First-principles data

TaCr2C2N (Amm2, orthorhombic) was studied in HSE06, where its mean density of states in a window of roughly ±0.4 eV centred on E_F equals 0.156 states/eV per atom. CuPS (Pnma, orthorhombic) was studied in LDA, where its mean density of states in a window of roughly ±0.4 eV centred on E_F equals 0.142 states/eV per atom. Within r2SCAN+SOC, Cu2P (Fm-3m) is found to have a mean density of states in a window of roughly ±0.4 eV centred on E_F of 0.389 states/eV per atom. La2PdSi3 (C2, monoclinic) was studied in SCAN, where its mean density of states in a window of roughly ±0.4 eV centred on E_F equals 0.433 states/eV per atom. Within r²SCAN, LaPt2Zn2 (Fmmm) is found to have a mean density of states in a window of roughly ±0.4 eV centred on E_F of 0.444 states/eV per atom. Within SCAN+rVV10, Fe6Al3VSi2 (Cmmm) (-0.8% uniaxial strain along [001]) is found to have a mean density of states in a window of roughly ±0.4 eV centred on E_F of 0.675 states/eV per atom. Within optB86b-vdW, layered LiMoO2 (R-3m) is found to have a mean density of states in a window of roughly ±0.4 eV centred on E_F of 0.248 states/eV per atom. fluorite-type CoSi2 (Fm-3m) was studied in PBEsol, where its mean density of states in a window of roughly ±0.4 eV centred on E_F equals 0.324 states/eV per atom, its polycrystalline shear modulus in the Voigt-Reuss-Hill approximation equals 81.80 GPa, its E_Hill equals 215.4 GPa, its C11 equals 274.2 GPa, its C12 equals 156.6 GPa and its C44 equals 102.0 GPa. In the lab, CoSi2 (Fm-3m) shows a Young's modulus of 160 GPa, a C11 of 225 GPa (single crystal, 298 K, ultrasonic), a C12 of 138 GPa (single crystal, 298 K, ultrasonic) and a C44 of 84 GPa (single crystal, 298 K, ultrasonic). Ni2CuAl (Fmmm, orthorhombic) was studied in HSE06, where its mean density of states in a window of roughly ±0.4 eV centred on E_F equals 0.234 states/eV per atom. monteponite (cadmium(II) oxide) was studied in PBEsol, where its mean density of states in a window of roughly ±0.4 eV centred on E_F equals 0.303 states/eV per atom. Ba2CaGaO (P4/mmm) was studied in WC, where its mean density of states in a window of roughly ±0.4 eV centred on E_F equals 0.528 states/eV per atom and its maximum zone-centre vibrational frequency of the computational cell equals 420.1 cm^-1. BaIr2O6 (P-31m, trigonal) was studied in r²SCAN, where its mean density of states in a window of roughly ±0.4 eV centred on E_F equals 0.518 states/eV per atom. Within LDA, LaYSb (P4/nmm, tetragonal) is found to have a mean density of states in a window of roughly ±0.4 eV centred on E_F of 1.191 states/eV per atom. Within PBEsol, Ba2Pt (R-3m, rhombohedral) is found to have a mean density of states in a window of roughly ±0.4 eV centred on E_F of 0.608 states/eV per atom. Within optB88-vdW, Hf5Zn (P4/mmm, tetragonal) is found to have a mean density of states in a window of roughly ±0.4 eV centred on E_F of 1.140 states/eV per atom. Cr3CoSn2 (P4mm, tetragonal) was studied in LDA, where its mean density of states in a window of roughly ±0.4 eV centred on E_F equals 1.245 states/eV per atom and its largest local spin magnetic moment μ_spin equals 0.000 μB. La6Sn2ON (Fm-3m) was studied in PBEsol, where its mean density of states in a window of roughly ±0.4 eV centred on E_F equals 0.794 states/eV per atom, its polycrystalline shear modulus in the Voigt-Reuss-Hill approximation equals 43.05 GPa, its E_Hill equals 109.0 GPa, its maximum zone-centre vibrational frequency of the computational cell equals 370.4 cm^-1, its mixing energy relative to La3SnO and La3SnN in the Pm-3m structure equals -13.19 meV per atom and its Poisson's ratio (Voigt–Reuss–Hill average) equals 0.266. Within r²SCAN, HfPtZn (P-62m, hexagonal) is found to have a mean density of states in a window of roughly ±0.4 eV centred on E_F of 0.549 states/eV per atom and a maximum zone-centre vibrational frequency of the computational cell of 203.7 cm^-1. Ta4Nb7Mo (I4/mmm, tetragonal) was studied in BEEF-vdW, where its mean density of states in a window of roughly ±0.4 eV centred on E_F equals 1.321 states/eV per atom. Within mBEEF, HgSb2 (P-3m1, trigonal) is found to have a mean density of states in a window of roughly ±0.4 eV centred on E_F of 0.328 states/eV per atom. Within MS-PBEl, Mg2Y3In (P-3m1, trigonal) is found to have a mean density of states in a window of roughly ±0.4 eV centred on E_F of 0.782 states/eV per atom. Within HSE06, VCr2S6 (P-31m, trigonal) is found to have a mean density of states in a window of roughly ±0.4 eV centred on E_F of 0.268 states/eV per atom, a near-E_F spin polarization of 55.63 % and a largest local spin magnetic moment μ_spin of 2.835 μB. Within r²SCAN, HfSbBi (P4/nmm) is found to have a mean density of states in a window of roughly ±0.4 eV centred on E_F of 0.307 states/eV per atom and a maximum zone-centre vibrational frequency of the computational cell of 165.8 cm^-1. YMnNiGe2 (F222, orthorhombic) was studied in PBEsol, where its mean density of states in a window of roughly ±0.4 eV centred on E_F equals 0.765 states/eV per atom, its near-E_F spin polarization equals -5.08 %, its maximum zone-centre vibrational frequency of the computational cell equals 291.1 cm^-1, its largest local spin magnetic moment μ_spin equals 2.739 μB and its mixing energy relative to YMn2Ge2 and YNi2Ge2 in the I4/mmm structure equals 46.73 meV per atom. Within HSEsol, Ti4Bi2Sb5As (Amm2) (+2.4% biaxial strain in the (010) plane, other dimensions held) is found to have a mean density of states in a window of roughly ±0.4 eV centred on E_F of 0.280 states/eV per atom, a strain-induced change in total energy of 17.68 meV per atom and an average in-plane stress (σ_xx + σ_yy)/2 (tensile > 0) of 5.385 GPa. LuGeS (P4/nmm, tetragonal) was studied in HSE06, where its mean density of states in a window of roughly ±0.4 eV centred on E_F equals 0.222 states/eV per atom. V3MoS5Se3 (P3m1, trigonal) (lattice parameters set to W3MoS5Se3 values) was studied in r²SCAN, where its mean density of states in a window of roughly ±0.4 eV centred on E_F equals 0.190 states/eV per atom, its near-E_F spin polarization equals -49.88 % and its largest local spin magnetic moment μ_spin equals 1.037 μB. MgCo6P4 (P-6m2) was studied in r²SCAN, where its mean density of states in a window of roughly ±0.4 eV centred on E_F equals 0.543 states/eV per atom. Within HSE06, YPd3Au2 (Cmmm, orthorhombic) is found to have a mean density of states in a window of roughly ±0.4 eV centred on E_F of 0.357 states/eV per atom. Zr3Co4Ge4 (Immm) (-0.8% biaxial strain in the (001) plane) was studied in r²SCAN, where its mean density of states in a window of roughly ±0.4 eV centred on E_F equals 0.664 states/eV per atom, its strain-induced change in total energy equals 2.033 meV per atom and its average in-plane stress (σ_xx + σ_yy)/2 (tensile > 0) equals -2.916 GPa. Ti3GaN2 (P63/mmc, hexagonal) was studied in r2SCAN+D3(BJ), where its mean density of states in a window of roughly ±0.4 eV centred on E_F equals 0.463 states/eV per atom. Pd2AlSn3 (Pn-3m) was studied in HSE06 (remark: doubtful), where its mean density of states in a window of roughly ±0.4 eV centred on E_F equals 0.337 states/eV per atom and its mixing energy relative to PdAl2 and PdSn2 in the Fm-3m structure equals 24.65 meV per atom.